hexagonal GaN(11-20)/cubic GaP(100) interface by r²SCAN+rVV10 -> work of separation 1.76 J m⁻², shortest film–substrate distance 1.93 Å, interface dipole 0.496 eV
rhombohedral NaScO2(0001)/α-Al4SiC4(10-10) interface by r²SCAN+rVV10 -> work of separation 0.887 J m⁻², shortest film–substrate distance 1.81 Å, interface dipole -3.24 eV